r2SCAN with independent particles and r2SCANh's gap, where absorption reaches 1 per μm gives HgZn2S3 in Fdd2 (gap: own, wavelength: 589, thickness: 500) a photon energy at which absorption reaches 1 per μm of 2.11 eV. r2SCAN+U with independent particles and r2SCAN+U's gap, where absorption reaches 1 per μm predicts that Mg8V5O16 in P-1 (gap: own, wavelength: 589, thickness: 50) has a photon energy at which absorption reaches 1 per μm of 1.27 eV. r2SCAN with independent particles and HSE06's gap, where absorption reaches 1 per μm gives tetragonal Cd4BeTe5 in I-4 (gap: HSE06, wavelength: 589, thickness: 30) a photon energy at which absorption reaches 1 per μm of 2.02 eV. r2SCAN+rVV10 with independent particles and HSE06's gap, where absorption reaches 1 per μm gives chalcopyrite zinc silicon arsenide (remark: 0.51 eV above the gap) a photon energy at which absorption reaches 1 per μm of 2.26 eV. r2SCAN+rVV10 with independent particles and HSE06's gap, where absorption reaches 1 per μm predicts that monoclinic Cu2ZnSiTeSe3 in Cm has a photon energy at which absorption reaches 1 per μm of 1.52 eV. r2SCAN+U with independent particles and r2SCAN+U's gap, where absorption reaches 1 per μm predicts that VO in Pmmn (remark: by direct transitions alone, 0.58 eV above the indirect gap) has a photon energy at which absorption reaches 1 per μm of 2.86 eV. r2SCAN with independent particles and HSE06's gap, where absorption reaches 1 per μm predicts that cubic BaZrO3 in Pm-3m (gap: HSE06, wavelength: 589, thickness: 500) (remark: by direct transitions alone, 0.31 eV above the indirect gap) has a photon energy at which absorption reaches 1 per μm of 5.00 eV. r2SCAN with independent particles and r2SCANh's gap, where absorption reaches 1 per μm predicts that K2Sb4O11 in C2/m (gap: own, wavelength: 589, thickness: 500) (remark: 0.52 eV above the gap) has a photon energy at which absorption reaches 1 per μm of 4.36 eV. r2SCAN with independent particles and G0W0's gap, where absorption reaches 1 per μm gives tetragonal ordered MgTe0.8S0.2 in I-4m2 (gap: G0W0, wavelength: 589, thickness: 500) a photon energy at which absorption reaches 1 per μm of 4.01 eV. r2SCAN+rVV10 with independent particles and HSE06's gap, where absorption reaches 1 per μm predicts that tetragonal HgCdBe2S4 in I-42m has a photon energy at which absorption reaches 1 per μm of 2.69 eV. r2SCAN with independent particles and HSE06's gap, where absorption reaches 1 per μm gives tetragonal La2ReO5 in I4/m (gap: HSE06, wavelength: 589, thickness: 500) a photon energy at which absorption reaches 1 per μm of 2.23 eV. r2SCAN+rVV10 with independent particles and HSE06's gap, where absorption reaches 1 per μm predicts that monoclinic Cu2GeSeS2 in Cc has a photon energy at which absorption reaches 1 per μm of 1.13 eV. r2SCAN+rVV10 with independent particles and HSE06's gap, where absorption reaches 1 per μm gives In2AlN3 in Cmc21 a photon energy at which absorption reaches 1 per μm of 2.13 eV. an independent-particle absorption spectrum (r2SCAN+rVV10, shifted to HSE06's gap) predicts that tetragonal KInTe2 in I-42d has a photon energy at which absorption reaches 1 per μm of 2.05 eV, a long-wave birefringence by independent particles of 0.219, a spread of the onset of absorption between polarisations of 0.69 eV, a long-wave refractive index by independent particles of 2.47, an electronic permittivity by independent particles of 6.10 and a limiting solar efficiency of a film 50 nm thick of 6.9 %. r2SCAN with independent particles and HSE06's gap, where absorption reaches 1 per μm predicts that CuAlSeS in I212121 has a photon energy at which absorption reaches 1 per μm of 2.84 eV. r2SCAN with independent particles and r2SCAN0's gap, where absorption reaches 1 per μm predicts that tetragonal Sr2AlTaO6 (strontium aluminum tantalate) in P4/mmm (gap: own, wavelength: 589, thickness: 500) (remark: by direct transitions alone, 2.31 eV above the indirect gap) has a photon energy at which absorption reaches 1 per μm of 5.88 eV. r2SCAN+rVV10 with independent particles and HSE06's gap, where absorption reaches 1 per μm gives CaMg2H6 in P4/mmm a photon energy at which absorption reaches 1 per μm of 3.51 eV. r2SCAN+U with independent particles and HSE06's gap, where absorption reaches 1 per μm predicts that monoclinic Cu5V2O10 in P2_1/c (gap: HSE06, wavelength: 589, thickness: 30) (remark: by direct transitions alone, 0.13 eV above the indirect gap) has a photon energy at which absorption reaches 1 per μm of 3.06 eV. an independent-particle absorption spectrum (r2SCAN, shifted to HSE06's gap) predicts that KSr2TaO5 in Immm (remark: by direct transitions alone, 0.53 eV above the indirect gap) has a photon energy at which absorption reaches 1 per μm of 5.46 eV. r2SCAN with independent particles and r2SCAN's gap, where absorption reaches 1 per μm gives orthorhombic CaMnO3 (calcium manganite) in Pnma (gap: own, wavelength: 589, thickness: 30) (remark: by direct transitions alone, 0.12 eV above the indirect gap) a photon energy at which absorption reaches 1 per μm of 1.50 eV. r2SCAN with independent particles and HSE06's gap, where absorption reaches 1 per μm gives hexagonal YGaO3 in P63cm a photon energy at which absorption reaches 1 per μm of 5.00 eV. r2SCAN+U with independent particles and r2SCAN+U's gap, where absorption reaches 1 per μm gives orthorhombic ScMoO4 in Pbcn (remark: by direct transitions alone, 0.19 eV above the indirect gap) a photon energy at which absorption reaches 1 per μm of 1.30 eV. r2SCAN with independent particles and HSE06's gap, where absorption reaches 1 per μm gives β-gallium oxide in C2/m a photon energy at which absorption reaches 1 per μm of 4.28 eV. r2SCAN with independent particles and r2SCANh's gap, where absorption reaches 1 per μm gives ZnGaAsS in R3m (gap: own, wavelength: 589, thickness: 500) a photon energy at which absorption reaches 1 per μm of 2.16 eV.